Computed values

| formula | space group | functional | remark | result |
|---|---|---|---|---|
| InGaTe<sub>3</sub> | P6<sub>3</sub>/mmc, No. 194 | SevenNet-0 (machine-learned potential) | without LO-TO splitting | top zone-centre optical mode 194 cm-1 |
| TaW2 | Fmmm | PBEsol | - | electronic density of states near the Fermi level (within about 0.2 eV) 0.457 states/eV per atom; average Fermi velocity 7.487 10⁵ m/s |
| InGa2Al3P6 | Pm | r2SCAN | - | enthalpy of formation -0.60 eV atom⁻¹ |
| Ge<sub>7</sub>Si<sub>5</sub> | P3m1, No. 156 | r2SCAN | - | cell volume per atom 21.6 Å3/atom |